Simulation summary

PET-OMat-S (machine-learned potential) predicts that Hf3TaSiGe (space group Aem2) has a heat of formation of -0.62 eV atom⁻¹.
PBEsol predicts that NdCuCoP2 (space group I-4m2) has a heat of formation of -0.89 eV atom⁻¹.
optB86b-vdW gives C22H2F10O2S3 (space group P-1) (remark: doubtful: it includes the strain energy of another functional's geometry) a heat of formation of -0.47 eV atom⁻¹.
HSE06 predicts that LaBiAl2O6 (space group P-3m1) has a heat of formation of -2.58 eV atom⁻¹.
PBEsol gives Y2PdMn3Sn4 (space group P-4m2) a heat of formation of -0.20 eV atom⁻¹.
TPSS predicts that BaPdLiGa (space group R3m) (remark: doubtful: it includes the strain energy of another functional's geometry) has a heat of formation of -0.46 eV atom⁻¹.
PBEsol predicts that Lu3NiGa2In3 (space group P-62m) has a heat of formation of -0.57 eV atom⁻¹.
PBEsol predicts that Fe2AsO (space group Imma) has a heat of formation of -0.13 eV atom⁻¹.
MS2 predicts that Na2ScSbSe2S2 (space group P2/m) (remark: doubtful: it includes the strain energy of another functional's geometry) has a heat of formation of -1.24 eV atom⁻¹.
PET-MAD-S 1.6 (machine-learned potential) predicts that Pb3ZnS4 (space group R-3m) has a heat of formation of -0.65 eV atom⁻¹.
mBEEF gives Hf4MgGaN2 (space group P-6m2) a heat of formation of -1.05 eV atom⁻¹.
r2SCAN gives ZrHf2GeO8 (space group Cm) a heat of formation of -3.29 eV atom⁻¹.
WC gives CO2 (space group Cc) (remark: doubtful: it includes the strain energy of another functional's geometry) a heat of formation of -0.91 eV atom⁻¹.
PET-OMat-S (machine-learned potential) predicts that Heusler MnNi2Sb (space group Fm-3m) has a heat of formation of -0.13 eV atom⁻¹.
r2SCAN predicts that InAl5P5Sb (space group Cm) has a heat of formation of -0.56 eV atom⁻¹.
HSE06 predicts that Mg2Y3Sn (space group P-3m1) has a heat of formation of -0.42 eV atom⁻¹.
PBEsol predicts that Sc6Bi4SeS (space group C2) has a heat of formation of -1.04 eV atom⁻¹.
vdW-DF3-opt1 gives Ge3Pb5 (space group Fmm2) (remark: doubtful: it includes the strain energy of another functional's geometry) a heat of formation of 0.30 eV atom⁻¹.
r2SCAN predicts that BaSrScRuO6 (space group F-43m) (remark: not the ground state) has a heat of formation of -2.76 eV atom⁻¹.
HSE06 gives LuWN3 (space group C2/m) a heat of formation of -0.98 eV atom⁻¹.
PBEsol gives MoRh5 (space group Cmmm) a heat of formation of -0.18 eV atom⁻¹.
LDA predicts that NpAu2Sn2 (space group I4/mmm) (remark: not the ground state) has a heat of formation of 0.11 eV atom⁻¹.
PBEsol predicts that Cu2GeSeS2 (space group Cc) has a heat of formation of -0.31 eV atom⁻¹.
LDA predicts that Li2CuTaSe2S2 (space group Fmm2) (remark: doubtful: it includes the strain energy of another functional's geometry) has a heat of formation of -0.85 eV atom⁻¹.
PBEsol gives Fe5Sn (space group Cmmm) a heat of formation of 0.09 eV atom⁻¹.
SG4 predicts that In3Ga2BSb6 (space group P3m1) has a heat of formation of 0.18 eV atom⁻¹.
optB86b-vdW gives Pb2Zr3O8 (space group C2/m) (remark: doubtful: it includes the strain energy of another functional's geometry) a heat of formation of -2.88 eV atom⁻¹.
MACE-MPA-0 (machine-learned potential) predicts that KNaNb2Se6 (space group Cmm2) has a heat of formation of -0.79 eV atom⁻¹.
r²SCAN+rVV10 gives CdPb4Se3Te2 (space group Cm) a heat of formation of -0.57 eV atom⁻¹.
r²SCAN+D3(BJ) predicts that Na2HgBr4 (space group Cmmm) (remark: doubtful: it includes the strain energy of another functional's geometry) has a heat of formation of -1.45 eV atom⁻¹.
r2SCAN predicts that Ru6BSi2 (space group P-62m) has a heat of formation of -0.27 eV atom⁻¹.
WC gives Ga3AlSbAs3 (space group P3m1) (remark: doubtful: it includes the strain energy of another functional's geometry) a heat of formation of -0.27 eV atom⁻¹.